When the first transition state of Ga-N bond breaking in the aqueous etching of GaN by HBr (modeled with the GaCl$_{2}$(H$_{2}$O)-NH$_{2}$ cluster) (3 further explicit waters, etchant at 1 mol/L, its parts already together, a path on which the metal first binds the new group; at this point: Ga-Br forms) is calculated with B3LYP-D4/C-PCM, the Ga-N distance (bond to the leaving group) is 1.987 Å, the magnitude of the imaginary frequency is 51 cm-1, the Ga-Br distance (forming bond) is 2.886 Å and the angle between the forming bond and the bond to the leaving group is 82 degrees.

We ran r²SCAN+rVV10 on the polar Pca2₁ phase of ZrO$_{2}$ with 6.25 cat.% Ce ((001) film at -2% biaxial strain, one quasi-random Zr30Ce2O64 cell, uniform polarization reversal through the tetragonal structure) and found that its volume per cation site (at the transition state) is 33.50 Å³ and its calculated band gap (at the transition state) is 2.60 eV.

When a 180° ferroelectric domain wall lying in the (10-10) plane of wurtzite GaN (the zigzag inversion boundary IDB*, at +4% biaxial strain across the polar axis) is calculated with HSE06 on r²SCAN+rVV10 geometries (remark: not checked against measurements; small changes of the gap are unreliable), the calculated band gap (of a single domain, on the supercell's k-mesh) is 2.65 eV, the calculated band gap (with the walls, on the supercell's k-mesh) is 2.62 eV, the valence band edge relative to a single domain's is 0.03 eV and the conduction band edge relative to a single domain's is -0.01 eV.

When the gas-phase reaction MgCp2 + H2O → MgCp(OH) + CpH is calculated with r²SCAN-D4//PBE0-D3(BJ) (remark: not checked against measurements; the saddle lies below the separated products; the barrier from the reactants' complex may be much higher), the activation enthalpy at 298 K (one step, from separated reactants) is 9.0 kJ/mol.

We ran r²SCAN+rVV10 on the reaction Hf(NMe2)4 → HfC8H24N4(H)* (in which the surface's O-H bond parts, with what it took from the surface in brackets; Hf(NMe2)4 = tetrakis(dimethylamido)hafnium) at a full inhibitor layer of iodoethane (bound by EtI → C2H5* + I*; 1.7 per nm²) on amorphous HfO$_{2}$ surface bearing 6.7 OH groups per nm² (1.19 nm² cell) (remark: not checked against measurements; one patch of a glass that a learned potential made; other bonds change too) and found that its reaction energy (from the separated reactants to the adsorbed products) is -2.11 eV.

We ran r²SCAN+rVV10 on the reaction Si-O + H2O → Si-OH + H-O of one molecule with one Si-O bond in amorphous organosilicate dielectric (SiCOH) averaging 0.33 methyl groups per silicon atom (simulated as Si$_{30}$C$_{10}$O$_{55}$H$_{30}$) (at one 1.6 Å bond picked as typical, with the attacked Si bonded to 4 O, and the leaving O to 2 Si at an angle of 145° to the bond, in the product) (remark: the glass is a bond-switching model) and found that its Bader charge of the attacked Si is 3.26 e, its Bader charge of the leaving O is -1.48 e, its Bader charge of the molecule's O is -1.46 e and its Bader charge of the transferred H is 0.66 e.

We ran DFT-PBEsol on the [001] symmetric tilt GB Σ13(510) of fcc-Ir (remark: not checked against measurements) and found that its work of separation is 4.89 J/m².

When the reaction O(g) → O(surface) on O-modified H:Si$_{0.5}$Ge$_{0.5}$(100)-(2×1) (19.6 O adsorbed per nm², initially one H per dimer atom) (1.23 nm² cell) is calculated with rev-vdW-DF2//r²SCAN+rVV10 (remark: r2SCAN+rVV10 missed its lab check on metals; a rebuilt layer, which a real surface needn't reach; one random arrangement of the alloy), the mean reaction energy (from zero up to this coverage) is -6.69 eV.

When O-deficient site (V_O) with 2 H added, close to the a-HfO$_{2}$/a-In$_{2}$O$_{3}$ interface (1.3 Å into the amorphous In2O3 from interface 1) is calculated with DFT-r2SCAN (remark: one site in one model; the passivant doesn't stay bonded at the defect; this method missed its lab check), the O-H bond length (charge state +4) is 1.008 Å, the harmonic O-H stretch wavenumber (charge state +4) is 2794 cm-1, the anharmonic O-H stretch wavenumber (charge state +4) is 2307 cm-1, the harmonic O-D stretch wavenumber (charge state +4) is 2034 cm-1 and the anharmonic O-D stretch wavenumber (charge state +4) is 1775 cm-1.

When layered hexagonal (held flat) ZnO with Li on 25% of the cation sites and Sc on 25% of the cation sites (stress-free, one quasi-random Zn24Li12Sc12O48 cell) is calculated with HSE06 on r²SCAN+rVV10 geometries (remark: not checked against measurements), the energy relative to the wurtzite phase is 4.5 meV per formula unit.

We ran ωB97X-D3(BJ) on the transition state of the gas-phase oxidative addition Ir(acac) + NH3 → IrH(acac)(NH2) (singlet path; acac: acetylacetonate) and found that its magnitude of the imaginary frequency is 1059 cm-1 and its total Hirshfeld charge on the first reactant's atoms is 0.06 e.

When the gas-phase ion-pair formation e⁻ + SnH2Me2 → SnHMe2⁺ + H⁻ + e⁻ is calculated with PBE0-D3(BJ)//ωB97X-D3(BJ) (remark: not checked against measurements), the thermochemical threshold energy at 0 K is 9.20 eV.

We ran a collision-limit estimate on r²SCAN-D4//PBE0-D3(BJ) on the gas-phase reaction Fe(C2H4)(CO)4 → Fe(CO)4 + C2H4 (remark: not checked against measurements; a ground state's spin is unsure) and found that its log10 of an upper bound on the high-pressure rate constant in s⁻¹ (200 °C) is 5.0, its log10 of an upper bound on the high-pressure rate constant in s⁻¹ (300 °C) is 7.5 and its log10 of an upper bound on the high-pressure rate constant in s⁻¹ (400 °C) is 9.3.

We ran PBEsol (partly with r²SCAN force constants) + T-matrix and Boltzmann transport on a Pt dopant on an Al site (Pt$_{\mathrm{Al}}$) in AlN (neutral, 3 unpaired electrons, 1e20 defects/cm³, averaged over directions) (remark: the same calculation in r2SCAN missed its lab check; leaves out scattering by the defect's spin or reorientation) and found that its lattice thermal conductivity at 200 K is 136 W/(m K), its lattice thermal conductivity at 400 K is 93.8 W/(m K) and its lattice thermal conductivity at 600 K is 69.5 W/(m K).

When the electron-induced loss of a singly charged chlorine cation from gas-phase LaCl$_{2}$I leaving neutral LaClI and 2 free electrons is calculated with B2GP-PLYP-D3(BJ)//ωB97X-D3(BJ) (remark: not checked against measurements), the thermochemical threshold energy at 0 K is 18.06 eV.

When a surface Ti atom (bonded to 8 Si, and to F of the adsorbate; level with the adsorbate-free surface's top heavy atom) beside intact adsorbed HF on clean C54-TiSi$_{2}$(001) (coverage 0.64 per nm²) is calculated with PBEsol ΔSCF on r²SCAN+rVV10 geometries (remark: its lab check passed, but had no case like this; the thin slab distorts; the surface is metastable, as it has a lower form), the core-level Ti 2p3/2 binding-energy shift (relative to the substrate's own line) is 0.60 eV.

When Al–ligand bond scission in Al(CH$_{3}$CH(CH$_{2}$)CH$_{3}$)F* yielding AlF* and CH$_{3}$CH(CH$_{2}$)CH$_{3}$* on the Al/Ni-terminated (110) surface of NiAl is calculated with rev-vdW-DF2 (remark: this method missed its lab check), the activation barrier from the adsorbed reactant is 0.82 eV.

We ran harmonic transition-state theory on r²SCAN+rVV10//rev-vdW-DF2 on the reaction Ni(iPr-dad)2* → Ni(CH3CH(CH3)NCHCHNC(CH3)CH3)(iPr-dad)* + H* on Ni/Si-terminated NiSi(111) (iPr-dad: 1,4-diisopropyl-1,4-diazabutadiene) (remark: the same calculation in rev-vdW-DF2 missed its lab check on barriers) and found that its log10 of the forward rate constant in s⁻¹ (200 °C) is 12.6, its log10 of the forward rate constant in s⁻¹ (300 °C) is 12.7, its log10 of the forward rate constant in s⁻¹ (400 °C) is 12.9, its log10 of the backward rate constant in s⁻¹ (300 °C, per site at unit coverages) is -14.3 and its log10 of the reaction probability per collision from the gas (300 °C) is 0.0.

We ran PBE0-D3(BJ)//ωB97X-D3(BJ) on the gas-phase ion-pair formation e⁻ + n-C4H10 → C2H5⁺ + C2H5⁻ + e⁻ (parent molecule: butane) (remark: not checked against measurements) and found that its thermochemical threshold energy at 0 K is 12.11 eV.

When cubic Nb$_{3}$Al$_{2}$C [P4$_{1}$32] (r2SCAN structure) is calculated with LAK, the product ρλ of resistivity and mean free path (constant mean free path) is 33.9 ×10⁻¹⁶ Ω m².

We ran DFT-r2SCAN on an O atom (bonded to 2 Ga and 1 Zn; 2.81 Å from the defect) at an O vacancy holding one H (charge +1; as H on metal; the missing O was bonded to 2 Ga and 1 Zn; nearest metals Ga at 2.0 Å, Ga at 2.0 Å, Zn at 2.9 Å, Ga at 3.2 Å and Ga at 3.3 Å) in In-Ga-Zn oxide (amorphous, 1:3:2 metal atomic ratio) (remark: not checked against measurements; a learned potential made the glass; without the cell's charged background, about 0.2 eV higher per unit of positive charge; with the core hole its sign may differ) and found that its initial-state O 1s binding-energy shift (relative to its element's mean in the defect-free film) is 0.73 eV and its initial-state O 1s binding-energy shift (relative to the same atom without the defect) is 0.28 eV.

When dissociative electron attachment to gas-phase AlFBr$_{2}$ yielding AlFBr⁻ + Br is calculated with r²SCAN-D4//ωB97X-D3(BJ) (remark: not checked against measurements), the thermochemical threshold energy at 0 K is 2.12 eV.

When an O atom (bonded to 1 Ga and 2 Zn; to 1 In, 1 Ga and 1 Zn without the defect; 3.96 Å from the defect) at an O vacancy (charge +2; the missing O was bonded to 1 In, 1 Ga and 2 Zn; nearest metals Ga at 1.9 Å, In at 2.4 Å, Zn at 2.4 Å, Zn at 2.9 Å and Zn at 3.0 Å) in In-Ga-Zn oxide (amorphous, 3:1:2 metal atomic ratio) is calculated with DFT-r2SCAN (remark: such values missed their lab check; a learned potential made the glass; includes a lasting rearrangement of the glass), the quadrupole coupling C_Q of ¹⁷O is 3.39 MHz and the field-gradient asymmetry η is 0.61.

When an O vacancy with added F near the interface of amorphous Al2O3 on β-Ga2O3(-201) (1.1 Å into the amorphous Al2O3 from interface 1) is calculated with DFT-HSE06 (remark: one site in one model; a lower structure may be missing; not checked against measurements), the binding energy (positive if bound) relative to a free F atom (Fermi level at the VBM of β-Ga2O3) is 3.35 eV and the binding energy (positive if bound) relative to a free F atom (Fermi level at mid-gap of β-Ga2O3) is 5.45 eV.